Q: What does DFT (PBEsol) give for a (101) slab of Hf4CuGa [P4/mcc, tetragonal] (film thickness 6.1 Å)?
A: The DOS near E_F (about ±0.2 eV) is 1.137 states/eV per atom.